Task: estimate the TASK result for a Ga dangling bond (backed by two As and one O) with added SH near the interface of Al2O3 on cation-terminated In0.5Ga0.5As(001) (0.3 Å into In0.5Ga0.5As from its cation-terminated (001) underside, which forms interface 2 with Al2O3) (remark: one site in one model; shallow levels aren't counted; a lower structure may be missing; the passivant also bonds to other atoms).
Answer: stable charge state across the In0.5Ga0.5As band gap 0.00 e